- the gas-phase reaction Ga(NEt2)3 + HF → GaF(NEt2)2 + HNEt2: PBE0-D3(BJ) (remark: not checked against measurements) ΔH_rxn at 298 K -62.1 kJ mol⁻¹, entropy of reaction, ΔS_rxn (T = 298 K, P = 1 bar) 58 J/(mol K)
- gaseous chd, name: 1,3-cyclohexadiene: ωB97X-D3(BJ) shortest C–H bond length 1.094 Å, largest bond distance r(C–H) 1.108 Å, length of the shortest C-C bond 1.342 Å, longest C–C bond 1.532 Å